Computed values

r²SCAN predicts that tetragonal Mg5Pt4In in #123 has a states at the Fermi level per eV per atom of its element (Pt 5d) of 0.11, a states at the Fermi level per eV per atom of its element (In 5s) of 0.087 and a states at the Fermi level per eV per atom of its element (In 5p) of 0.45.

HSE predicts that trigonal KAgTiF6 in #149 has a calculated least direct gap of 4.64 eV, a calculated band gap with spin-orbit coupling of 4.50 eV and a calculated least direct gap with spin-orbit coupling of 4.53 eV.

r2SCAN+U gives Mg2Nb2VO8 in C2/c a nearest neighbours (Nb–O) of 1.83 Å, a nearest neighbours (Mg–O) of 1.98 Å and a nearest neighbours (V–O) of 2.11 Å.

r2SCAN+rVV10 gives monoclinic Ca2(O2)Br3 in #12 a largest spin moment within a sphere of 0.32 μB.

r²SCAN gives orthorhombic NiPd5 in #65 a nearest neighbours (Ni–Pd) of 2.69 Å and a nearest neighbours (Pd–Pd) of 2.69 Å.

r²SCAN predicts that triclinic Zr7S12 in #2 has a mean Bader basin volume (Zr) of 12.9 Å³ and a mean Bader basin volume (S) of 27.5 Å³.

r2SCAN+rVV10 predicts that triclinic C14H32Gd2O28 in #2 has an electron density of states mass of 11 m_e, an effective density of conduction states at 300 K of 9.6e+20 per cm³, a distance to the next conduction band of its spin of 0.59 eV, a distance to the conduction bottom of the other spin of 0.04 eV, a hole mass of 14 m_e and a hole density of states mass of 8.5 m_e.

r2SCAN+U predicts that trigonal SrMgNiF6 in #163 has a bulk modulus of 76 GPa.

r²SCAN predicts that tetragonal Ti3MnCo2 in #123 has a net magnetic moment of 0.19 μB per atom.

r2SCAN+rVV10 shifted to the HSE06 gap predicts that Fr2SeO3 in P-3m1 has a refractive index at 589 nm (across c) of 1.79 and a refractive index at 589 nm (along c) of 1.72.

r2SCAN+U gives rhombohedral MnWO3 in #148 a formation energy of -1.93 eV per atom.

r²SCAN predicts that orthorhombic Ba2Zn3 in #63 has a states at the Fermi level of 0.80 per eV per atom.

r2SCAN+rVV10 predicts that rhombohedral Y2P in #166 has a colour CIELAB (L*) of 60, a colour CIELAB (a*) of 7, a colour CIELAB (b*) of -7 and a colour CIELAB (C*) of 10.

r²SCAN gives rhombohedral La2H4S in #166 an electron density of states mass of 3.2 m_e, an effective density of conduction states at 300 K of 1.4e+20 per cm³, a distance to the next conduction band of 0.27 eV, a hole mass of 0.46 m_e, a hole density of states mass of 0.67 m_e and an effective density of valence states at 300 K of 1.4e+19 per cm³.

r²SCAN gives rhombohedral MgCr2HfS6 in #146 a nearest neighbours (Cr–S) of 2.41 Å, a nearest neighbours (Hf–S) of 2.50 Å and a nearest neighbours (Mg–S) of 2.50 Å.

r²SCAN gives monoclinic Sc6TeSe3S2 in #12 an electrons per atom (filled shells, Se 4p) of 4.8, a band centre from the Fermi level (filled shells, Se 4p) of -4.93 eV, an electrons per atom (filled shells, S 3p) of 4.7 and a band centre from the Fermi level (filled shells, S 3p) of -5.86 eV.

r²SCAN gives monoclinic Na4ReN3 in #9 an elastic constant (C46) of 7.3 GPa.

r2SCAN+U gives trigonal Co4Ta2O9 in #165 a bulk over shear modulus of 2.99, a longitudinal sound speed of 5.88 km/s, a transverse sound speed of 2.83 km/s, a mean sound speed of 3.18 km/s, a Debye temperature of 426 K and a minimum lattice thermal conductivity of 1.3 W/(m K).

r²SCAN predicts that tetragonal MgCu5Zn4 in #123 has a formation energy of -0.10 eV per atom.

r2SCAN+U predicts that tetragonal NaPuW2O8 in #82 has a magnetisation of 0.36 T.

r2SCAN + spin-orbit coupling gives LiPb2YTe4 in P2/m a r2SCAN gap with the coupling of 0.54 eV.

r²SCAN gives hexagonal BaPd in #194 a mean interband ε2 from 800 to 2500 nm of 19.

r²SCAN gives monoclinic La2Pd6Sb in #12 (remark: metallic, and in good metals electrons carry most of the heat) a bulk over shear modulus of 4.10, a longitudinal sound speed of 4.01 km/s, a transverse sound speed of 1.72 km/s, a mean sound speed of 1.94 km/s, a Debye temperature of 213 K and a minimum lattice thermal conductivity of 0.56 W/(m K).

r²SCAN predicts that hexagonal ZrTiSbP in #186 has a mean Bader basin volume (Zr) of 14.6 Å³, a mean Bader basin volume (Ti) of 10.7 Å³, a mean Bader basin volume (Sb) of 30.1 Å³ and a mean Bader basin volume (P) of 23.2 Å³.